Simulation summary

compound, space group, theory, remark, In₃AsP₂–Ga₃AsP₂ mixing energy (P4mm endmembers as reference) [meV atom⁻¹]
Ga₂InAsP₂, P4mm, r2SCAN meta-GGA, doubtful: it includes the strain energy of another functional's geometry, 23.60
In2GaAsP2, P4mm, PBE+D4, doubtful: it includes the strain energy of another functional's geometry, 51.05